Fe13Ga3 [Amm2], (111) surface by r²SCAN → surface energy 2.1 J/m2
(3 3 1) GaNiSn surface [F-43m, No. 216], NSP calculation by r²SCAN → surface energy 1.1 J/m2
(0 0 1) In2SSn surface [I-42d, No. 122] by r²SCAN+rVV10 → surface energy 0.6 J/m2
(0 0 1) MoRu2 surface [C2/m, No. 12] by r²SCAN → surface energy 3.0 J/m2
(0 1 0) Al2Ru3Si surface [Cmmm, No. 65] by r²SCAN → surface energy 2.4 J/m2
(1 1 0) cubic Li2S surface by r²SCAN+rVV10 → surface energy 0.6 J/m2
(1 0 0) C4Ta3Zr surface [I4/mmm, No. 139] by r²SCAN → surface energy 1.7 J/m2
As4S3 [Pnma], (211) surface by r²SCAN+rVV10 → surface energy 0.2 J/m2
galena (PbS), (1 0 0) surface plane by r²SCAN → surface energy 0.2 J/m2
GePN3 [P21], (20-1) surface by r²SCAN → surface energy 1.5 J/m2
Hg2Cd2ZnTe5 [I-4m2], (118) surface by r²SCAN+rVV10 → surface energy 0.4 J/m2
(0 0 1) AsCa4Cl5 surface [C2/m, No. 12] by r²SCAN → surface energy 0.2 J/m2